DFT results

crystal & case & functional & remark & enthalpy change from the free reactants at 298 K [kJ/mol] \\
\hline
reactant complex of the gas-phase reaction Mo(cyclo[CH2CHCHCHCHCHCH])(CO)2 + Si(OH)(CH3)(OSiH3)2 → MoH(cyclo[CH2CHCHCHCHCHCH])(OSi(CH3)(OSiH3)2)(CO)2 & singlet; second reactant: a molecular model of a silanol beside a methyl; surface modeled: a low-k organosilicate & r²SCAN-D4//ωB97X-D3(BJ) & not checked against measurements & -131.1 \\
an intermediate of the gas-phase ligand exchange TaBr5 + Al(N(CH3)2)3 → Ta(N(CH3)2)Br4 + Al(N(CH3)2)2Br & singlet, with both the old and the new bonds & PBE0-D3(BJ)//ωB97X-D3(BJ) & not checked against measurements & -138.0 \\
the product complex of the gas-phase protolysis TiHCl3 + H2 → TiH2Cl2 + HCl & singlet & ωB97M-V//ωB97X-D3(BJ) & not checked against measurements & 146.8 \\
the reactant complex of the gas-phase silylation SnCl2 + SiH2Cl2 → Sn(SiHCl2)Cl + HCl & singlet & r²SCAN-D4//ωB97X-D3(BJ) & not checked against measurements & -26.0 \\
complex of Pt(CH$_3$)$_2$(CO)$_2$ with Al(CH$_3$)$_2$Cl formed when Pt(CH$_3$)Cl(CO)$_2$ and Al(CH$_3$)$_3$ exchange ligands in the gas phase & calculated as a singlet & r²SCAN-D4//ωB97X-D3(BJ) & not checked against measurements & -120.6 \\
reactant complex of the gas-phase insertion WH2Cp2 + SiF2 → WH(SiHF2)Cp2 & calculated as a singlet & PW6B95-D3(BJ)//ωB97X-D3(BJ) & not checked against measurements & -59.8 \\
reactant complex of the gas-phase abstraction Rh(cod)Cp + F → Rh(cyclo[CH2CH2CHCHCH2CHCHCH])Cp + HF & doublet; cod: 1,5-cyclooctadiene & PBE0-D3(BJ)//ωB97X-D3(BJ) & not checked against measurements & -188.7 \\
reactant complex (RC) for the ligand-exchange reaction RhF$_6$ + In(CH$_3$)$_3$ → Rh(CH$_3$)F$_5$ + In(CH$_3$)$_2$F in the gas phase & quartet PES & PW6B95-D3(BJ)//ωB97X-D3(BJ) & not checked against measurements & -388.7 \\
reactant complex of the gas-phase ligand exchange Hf(N(CH3)2)4 + SiH2Cl2 → Hf(N(CH3)2)3Cl + SiH2ClN(CH3)2 & calculated as a singlet & PW6B95-D3(BJ)//ωB97X-D3(BJ) & not checked against measurements & -53.3 \\
reactant complex of the gas-phase protolysis Pt(MeCp)(CH3)2(OH) + H2O → Pt(MeCp)(CH3)(OH)2 + CH4 & calculated as a singlet & r²SCAN-D4//ωB97X-D3(BJ) & not checked against measurements & -40.7 \\
product complex of the vapor-phase ligand redistribution RhCl(PF3)2 + Al(C2H5)3 → Rh(C2H5)(PF3)2 + Al(C2H5)2Cl & spin-zero state & PW6B95-D3(BJ)//ωB97X-D3(BJ) & not checked against measurements & -201.0 \\
complex of TiH$_2$F$_2$ with SiH$_3$F formed when TiHF$_3$ and SiH$_4$ exchange ligands in the gas phase & calculated as a singlet & PW6B95-D3(BJ)//ωB97X-D3(BJ) & not checked against measurements & 59.5 \\
reactant complex of the gas-phase abstraction Rh(EtCp)(CO)2 + F → Rh(cyclo[C(CHCH3)CHCHCHCH])(CO)2 + HF & spin multiplicity 2 & PBE0-D3(BJ)//ωB97X-D3(BJ) & not checked against measurements & -180.7 \\
product complex for the gas-phase protonolysis reaction Hf(CH$_3$O)$_3$I + HI → Hf(CH$_3$O)$_2$I$_2$ + CH$_3$OH & calculated as a singlet & PW6B95-D3(BJ)//ωB97X-D3(BJ) & not checked against measurements & -79.8 \\
the reactant complex of the gas-phase insertion Al(CH3CH(CH3)O)(CH3)2 + GeH2 → Al(CH3CH(CH3)O)(GeH2CH3)(CH3) & singlet & r²SCAN-D4//ωB97X-D3(BJ) & not checked against measurements & -161.2 \\
reactant complex of the gas-phase abstraction Pt(CH3)2(cod) + NH2 → Pt(CH2)(CH3)(cod) + NH3 & doublet; cod: 1,5-cyclooctadiene & ωB97M-V//ωB97X-D3(BJ) & not checked against measurements & -34.0 \\